Calculated properties

formula, symmetry, system, functional, remark, result
V₄N₂PAs(112̄0), "P6̄m2, hexagonal", 4.5 Å slab, HSE06, doubtful: it includes the strain energy of another functional's geometry, specific surface energy 1.50 J/m2
BaAgF6, C2/m, "(010) surface, 7.7 Å film", r2SCAN, -, density of states within about 0.2 eV of the Fermi energy 0.365 states/eV per atom
Bi₄V₂O₁₁, "P1̄, triclinic", "neutral vanadium-on-bismuth antisite defect (site 2 of 2), supercell of 34 atoms", r2SCAN+D3(BJ), -, total spin magnetic moment of the cell 2 Bohr magnetons; max. atomic spin moment m_s 1.584 Bohr magnetons
Hf₃CSb, "Cmcm, orthorhombic", "chlorine substituting for carbon, substitution level 1/6", r2SCAN, -, density of states within about 0.4 eV of the Fermi energy 0.378 states/eV per atom
TiAuAl, -, "(112̄0)-oriented slab, thickness ~11 Å, Sn replacing the outermost Al atoms", v2-sregTM, -, net spin moment 0.09 μ_B/atom
Au₂FeCoF₁₂, "P1̄, triclinic", -, GW (G0W0@HSE06), -, computed E_g 4.70 eV
SrAu₂SnSe₄(010), "I222, orthorhombic", 15.8 Å slab, HSE06, -, computed direct band gap 1.837 eV
ordered Sn₀.₅Ge₀.₁₂₅Si₀.₃₇₅, "R3m, rhombohedral", "neutral vacant silicon site (next to 3 Si and 1 Sn), 32-atom cell, chemical potentials of the pure elements", LDA, -, formation enthalpy -0.15 eV
VZn₅Pt₃, "Imm2, orthorhombic", -, PBEsol, -, average volume per atom 13.9 Å^3/atom
RbKMn₂Cl₆, "Cmmm, orthorhombic", -, PBEsol, doubtful, conduction-band effective mass 1.22 m_e
Cu₂SiTe₃, "Cc, monoclinic", "antimony substituting for tellurium (site 3 of 3), substitution level 1/18", PET-OMat-S (machine-learned potential), -, ΔE_sub 0.77 eV
ScAsO3, R3m, -, HSE06, -, hole eff. mass (directional harmonic avg.) 2.701 m_e